| Compound | Case | Method | Remark | Computed Δ(EC − EV) on doping for the host-like band edges [eV] |
|---|---|---|---|---|
| Bi-doped Ge (Fd-3m, 2.0×10²⁰ cm⁻³, 0.463 at.% substitutional Bi) | neutral dopants in a periodic supercell, undoped r2SCAN lattice parameters, without SOC, CBM taken at L | DFT (r2SCAN) | the same calculation in HSE06 missed its lab check; the band edge that is followed isn't the host's outermost in this method | -0.016 |